Calculated properties

## Ag in Fm$\bar{3}$m, free-standing 0.55 nm diameter [110] nanowire, 4 atoms per repeat
PBEsol on rescaled r2SCAN geometries results
remark: not checked against measurements
excess energy with respect to bulk at 0 K: 0.887 eV per atom
energy relative to bulk, normalised to the nominal surface area (T = 0 K): 1.16 J m⁻²

## NiAl in Pm-3m, free-standing 0.85 nm diameter [111] nanowire, 24 atoms per repeat, as Al12Ni12
RPBE on rescaled r2SCAN geometries results
remark: not checked against measurements
excess energy with respect to bulk at 0 K: 0.619 eV per atom
energy relative to bulk, normalised to the nominal surface area (T = 0 K): 1.73 J m⁻²

## NiSi2 in Fm-3m, free-standing 0.61 nm diameter [100] nanowire, 12 atoms per repeat, as Ni4Si8
RPBE on rescaled r2SCAN geometries results
remark: not checked against measurements; partly reconstructed from the ideal cut; run without spin, though it may be magnetic
excess energy with respect to bulk at 0 K: 0.687 eV per atom
energy relative to bulk, normalised to the nominal surface area (T = 0 K): 1.24 J m⁻²

## CoAl in Pm-3m, free-standing 0.42 nm diameter [111] nanowire, 6 atoms per repeat, as Al3Co3
r2SCAN on rescaled PBEsol geometries results
remark: not checked against measurements
excess energy with respect to bulk at 0 K: 1.753 eV per atom
energy relative to bulk, normalised to the nominal surface area (T = 0 K): 2.62 J m⁻²

## Os in P6$_{3}$/mmc, free-standing 0.96 nm diameter [2-1-10] nanowire, 14 atoms per repeat
r²SCAN results
remark: not checked against measurements; magnetic here, unlike the bulk, perhaps spuriously
excess energy with respect to bulk at 0 K: 1.411 eV per atom
energy relative to bulk, normalised to the nominal surface area (T = 0 K): 3.85 J m⁻²

## Rh in Fm$\bar{3}$m, free-standing 0.8 nm diameter [111] nanowire, 24 atoms per repeat
r²SCAN results
remark: not checked against measurements; magnetic here, unlike the bulk, perhaps spuriously
excess energy with respect to bulk at 0 K: 1.174 eV per atom
energy relative to bulk, normalised to the nominal surface area (T = 0 K): 2.73 J m⁻²

## Ir in Fm$\bar{3}$m, free-standing 1.78 nm thick (111) film, 8 atomic layers
PBEsol on rescaled r2SCAN geometries results
remark: not checked against measurements
excess energy with respect to bulk at 0 K: 0.264 eV per atom
energy relative to bulk, normalised to the nominal surface area (T = 0 K): 2.66 J m⁻²

## PtSi in Pnma, free-standing 0.6 nm thick (001) film, 8 atomic layers, both faces Si-terminated and cut 0.66 Å above the next Pt layer
RPBE on rescaled r2SCAN geometries results
remark: not checked against measurements
excess energy with respect to bulk at 0 K: 0.397 eV per atom
energy relative to bulk, normalised to the nominal surface area (T = 0 K): 1.23 J m⁻²

## TiSi$_{2}$ in Fddd, free-standing 0.95 nm diameter [010] nanowire, with a the shortest axis and c the longest, 42 atoms per repeat, as Ti14Si28
r²SCAN results
remark: not checked against measurements; partly reconstructed from the ideal cut
excess energy with respect to bulk at 0 K: 0.705 eV per atom
energy relative to bulk, normalised to the nominal surface area (T = 0 K): 1.93 J m⁻²

## Mo in Im$\bar{3}$m, free-standing 2.37 nm thick (100) film, 15 atomic layers
PBEsol on rescaled r2SCAN geometries results
remark: not checked against measurements
excess energy with respect to bulk at 0 K: 0.292 eV per atom
energy relative to bulk, normalised to the nominal surface area (T = 0 K): 3.58 J m⁻²

## Cu in Fm$\bar{3}$m, free-standing 0.85 nm diameter [111] nanowire, 31 atoms per repeat
PBEsol on rescaled r2SCAN geometries results
remark: not checked against measurements
excess energy with respect to bulk at 0 K: 0.679 eV per atom
energy relative to bulk, normalised to the nominal surface area (T = 0 K): 2.05 J m⁻²

## Co in P6$_{3}$/mmc, free-standing 0.87 nm diameter [2-1-10] nanowire, 14 atoms per repeat
r2SCAN on rescaled PBEsol geometries results
remark: not checked against measurements
excess energy with respect to bulk at 0 K: 0.802 eV per atom
energy relative to bulk, normalised to the nominal surface area (T = 0 K): 2.65 J m⁻²

## TiN in Fm$\bar{3}$m, free-standing 3.06 nm thick (111) film, 25 atomic layers, both faces Ti-terminated
PBEsol on rescaled r2SCAN geometries results
remark: not checked against measurements
E − E$_{bulk}$ per atom (0 K, μ of excess atoms set to that of metallic Ti): 0.070 eV per atom
0 K surface excess energy per nominal area with a metallic Ti reservoir for off-stoichiometric atoms: 1.83 J m⁻²

## Ru in P6$_{3}$/mmc, free-standing 0.64 nm thick (0001) film, 3 atomic layers
r²SCAN results
remark: not checked against measurements
excess energy with respect to bulk at 0 K: 0.721 eV per atom
energy relative to bulk, normalised to the nominal surface area (T = 0 K): 2.73 J m⁻²

## Pt in Fm$\bar{3}$m, free-standing 0.98 nm diameter [110] nanowire, 14 atoms per repeat
RPBE on rescaled PBEsol geometries results
remark: not checked against measurements
excess energy with respect to bulk at 0 K: 0.595 eV per atom
energy relative to bulk, normalised to the nominal surface area (T = 0 K): 1.50 J m⁻²

## RhAl in Pm$\bar{3}$m, free-standing 1.05 nm thick (110) film, 5 atomic layers
PBEsol on rescaled r2SCAN geometries results
remark: not checked against measurements
excess energy with respect to bulk at 0 K: 0.322 eV per atom
energy relative to bulk, normalised to the nominal surface area (T = 0 K): 2.07 J m⁻²

## NiSi in Pnma, free-standing 0.8 nm diameter [010] nanowire, 14 atoms per repeat, as Ni7Si7
PBEsol on rescaled r2SCAN geometries results
remark: not checked against measurements; partly reconstructed from the ideal cut
excess energy with respect to bulk at 0 K: 0.814 eV per atom
energy relative to bulk, normalised to the nominal surface area (T = 0 K): 2.19 J m⁻²

## Ru$_{2}$Si in Pnma, free-standing 0.99 nm thick (001) film, 16 atomic layers, both faces Si-terminated and cut 0.24 Å above the next Ru layer
RPBE on rescaled r2SCAN geometries results
remark: not checked against measurements
E − E$_{bulk}$ per atom (0 K, μ of excess atoms set to that of diamond-cubic Si): 0.269 eV per atom
E$_{excess}$/A$_{nominal}$ at 0 K (surplus atoms vs. diamond Si): 1.60 J m⁻²

## Nb in Im$\bar{3}$m, free-standing 1.15 nm thick (111) film, 12 atomic layers
PBEsol on rescaled r2SCAN geometries results
remark: not checked against measurements
excess energy with respect to bulk at 0 K: 0.505 eV per atom
energy relative to bulk, normalised to the nominal surface area (T = 0 K): 2.60 J m⁻²

## WSi$_{2}$ in I4/mmm, free-standing 1.28 nm diameter [001] nanowire, 75 atoms per repeat, as W25Si50
PBEsol on rescaled r2SCAN geometries results
remark: not checked against measurements
excess energy with respect to bulk at 0 K: 0.707 eV per atom
energy relative to bulk, normalised to the nominal surface area (T = 0 K): 2.71 J m⁻²

## TiAl in P4/mmm, free-standing 0.42 nm thick (110) film, indices of the four-atom cell, 3 atomic layers, both faces Al-terminated
r²SCAN results
remark: not checked against measurements
E − E$_{bulk}$ per atom (0 K, μ of excess atoms set to that of metallic Al): 0.636 eV per atom
0 K surface excess energy per nominal area with a metallic Al reservoir for off-stoichiometric atoms: 1.34 J m⁻²

## Al in Fm$\bar{3}$m, free-standing 2.96 nm thick (110) film, 21 atomic layers
RPBE on rescaled r2SCAN geometries results
remark: not checked against measurements
excess energy with respect to bulk at 0 K: 0.064 eV per atom
energy relative to bulk, normalised to the nominal surface area (T = 0 K): 0.92 J m⁻²

## TiSi in Pnma, free-standing 0.48 nm diameter [001] nanowire, 6 atoms per repeat, as Ti3Si3
PBEsol on rescaled r2SCAN geometries results
remark: not checked against measurements; partly reconstructed from the ideal cut
excess energy with respect to bulk at 0 K: 1.700 eV per atom
energy relative to bulk, normalised to the nominal surface area (T = 0 K): 2.22 J m⁻²

## Au in Fm$\bar{3}$m, free-standing 3.1 nm thick (100) film, 15 atomic layers
PBEsol on rescaled r2SCAN geometries results
remark: not checked against measurements
excess energy with respect to bulk at 0 K: 0.081 eV per atom
energy relative to bulk, normalised to the nominal surface area (T = 0 K): 1.17 J m⁻²

## Mo3Al in Pm-3n, free-standing 0.75 nm thick (111) film, 11 atomic layers, both faces Al-terminated
r²SCAN results
remark: not checked against measurements
E − E$_{bulk}$ per atom (0 K, μ of excess atoms set to that of metallic Al): 0.751 eV per atom
0 K surface excess energy per nominal area with a metallic Al reservoir for off-stoichiometric atoms: 2.98 J m⁻²

## RhSi in P2$_{1}$3, free-standing 0.45 nm diameter [111] nanowire, 10 atoms per repeat, as Rh5Si5
PBEsol on rescaled r2SCAN geometries results
remark: not checked against measurements; partly reconstructed from the ideal cut
excess energy with respect to bulk at 0 K: 1.552 eV per atom
energy relative to bulk, normalised to the nominal surface area (T = 0 K): 2.18 J m⁻²